Calculated properties

## YMoN3 in #40, biaxially strained by -0.75% in the (010) plane
r2SCAN meta-GGA results
total (electronic + ionic) dielectric constant: 23.3

## BaSrMgMoO6 in #216
MACE-MPA-0 (machine-learned potential) results
elastic Debye temperature θ_D: 502.7 K

## CdYAl4 in #71
HSE06 hybrid DFT results
theoretical VBM–CBM gap: 0.00 eV

## CdI2-type VI2, -1.5% uniaxial deformation along [1-100]
HSE06+D3 results
highest spin moment of any atom: 2.698 μ_B
strain energy: 1.249 meV per atom
stress along the uniaxial loading direction (positive for tension): -0.784 GPa